Computed values

DFT (PBEsol) predicts that Mg2BeO3 [Cc] has a mean atomic volume of 10.0 Å³ per atom.
r2SCAN meta-GGA gives rhombohedral ordered CoPSe0.25S0.75 [R3] (-1.2% biaxial strain in the (10-10) plane) an E_strained − E_unstrained of 4.465 meV atom⁻¹ and an average in-plane stress (tensile positive) of -4.517 GPa.
AM05 gives orthorhombic NaBiTi2O6 [Imm2] a directionally averaged hole effective mass (harmonic mean) of 1.389 m_0.
HSE06 hybrid DFT gives NbTe [P-6m2] a mean atomic volume of 21.1 Å³ per atom.